First-principles data

| Crystal | Symmetry | Case | Method | Remark | Result |
|---|---|---|---|---|---|
| HfZrMn3Ge4 | Fmm2, No. 42 | - | DFT-r2SCAN | - | calculated band gap Eg 0.00 eV |
| (110) BaY2Ag3 surface | P4/mmm, No. 123 | film thickness 7.9 Å | PET-OMat-S (machine-learned potential) | - | surface formation energy 0.58 J m-2 |
| ScZrIn | - | (100) slab, ~8 Å thick, outermost In replaced by Pb | DFT-r2SCAN | doubtful | density of states N(E) averaged over approximately EF ± 0.2 eV 0.966 states/eV per atom |
| SnPtS2Se2 | C2/m, No. 12 | two-dimensional structure, 1 layer thick | HSE06+D3 | - | calculated band gap Eg 1.73 eV |
| AgCu2AsS4 | Pmn21 | - | PET-OMat-S (machine-learned potential) | - | ΔHf -0.17 eV atom⁻¹ |
| Mg3ZnGa4 | Immm, No. 71 | - | r2SCAN+SOC | doubtful: it includes the strain energy of another functional's geometry | ΔHf -0.05 eV atom⁻¹ |
| Ag2ZnCl4 | I-4, No. 82 | selenium-for-chlorine substitution, 3.12% Se substitution | DFT-r2SCAN | - | c 11.07 Å; average distance from the dopant site to its 3 nearest neighbors 2.469 Å; volume change per atom -0.378 % |
| Ti4MoWCr6 | I4/mmm, No. 139 | - | rev-vdW-DF2 | doubtful: it includes the strain energy of another functional's geometry | ΔHf 0.03 eV atom⁻¹ |
| (100) Au5Ag4 surface | I4/mmm, No. 139 | film thickness 17.3 Å | DFT-PBEsol | - | work function 4.83 eV |
| Sc6Ru5Sn | C2/m, No. 12 | lutetium-for-scandium substitution (9-fold site), 1 out of 12 | DFT-r2SCAN | - | lattice parameter along the a axis 8.067 Å; length of lattice vector b 13.66 Å; c 4.588 Å; average distance from the dopant site to its 9 nearest neighbors 2.874 Å; volume change per atom 1.040 % |
| Fr2SnI4 | - | (100) slab, roughly 12 angstroms thick, using the ordered phase's crystallographic axes, outermost iodine atoms replaced by chlorine | HISS | - | calculated Eg^dir 2.379 eV |
| (10-10) Sc2TeSe surface | R-3m, No. 166 | film thickness 11.4 Å | r2SCAN+D3(BJ) | - | work function 3.73 eV |